Calculated properties

- monoclinic Ga$_2$O$_3$, complex formed by Zn at the Ga position and the O vacancy, spin-1/2 center with net charge 0 and roughly C1 symmetry, on the oxygen site surrounded by 3 Ga at 1.91 Å on average and the gallium site surrounded by 6 O at 2.00 Å on average: r2SCAN on HSE06 geometries (remark: this charge is never the stable one) integrated spin density summed over all Ga sites 0.58 electrons, integrated spin density summed over all O sites 0.36 electrons, integrated spin density summed over all Zn sites 0.06 electrons